| crystal | symmetry | case | method | remark | result |
|---|---|---|---|---|---|
| Ni4ScSb2 | P4_2/mnm, #136 | H_i | DFT-r2SCAN | - | binding energy of one added H atom 0.03 eV; volume that one added H atom takes up 4.2 Å³; change of the cell's net moment with one H atom added 0.00 μB |
| Ta5Ba3O15 | P4/mbm, #127 | - | DFT-r2SCAN | - | shear modulus 108 GPa; Young's modulus 273 GPa |
| Lu2CBi | P6_3/mmc, #194 | - | DFT-r2SCAN | - | surface energy of the lowest termination of the easiest face at the C-rich limit 0.89 J/m²; work function of the lowest termination of the easiest face at the C-rich limit 4.91 eV |
| (102) Ni3Hf surface | Pmmn, #59 | no spin | r2SCAN+rVV10 | - | surface energy 2.62 J/m² |
| CaYO(BO3) | Pnma | (210) surface | r2SCAN+rVV10 | - | surface energy 0.88 J/m² |
| SmLiS2 | I4_1/amd, #141 | - | DFT-r2SCAN | 4f moments left out | net moment 0.00 μB per atom |
| Ge2SiO6 | Ibam, #72 | face: (1 1 -1) | a learned potential, on slabs that it relaxed and DFT didn't | - | mean surface energy of the equilibrium shape, from slabs that a learned potential relaxed and DFT didn't 1.628 J/m²; share of the equilibrium shape on its main form of face, from slabs that a learned potential relaxed and DFT didn't 25 %; flatness of the equilibrium shape, from slabs that a learned potential relaxed and DFT didn't 1.2; elongation of the equilibrium shape, from slabs that a learned potential relaxed and DFT didn't 1.04; sphericity of the equilibrium shape, from slabs that a learned potential relaxed and DFT didn't 0.95; share of the equilibrium shape on {11−1}, from slabs that a learned potential relaxed and DFT didn't 20 % |
| BiYO3 | R3c, #161 | Zn_i | the study of a defect (r2SCAN, against HSE06's band edges) | - | defect's formation energy in mid-gap, under the growth that favours it 2.31 eV; interstitial's formation energy in mid-gap, from its element 1.25 eV |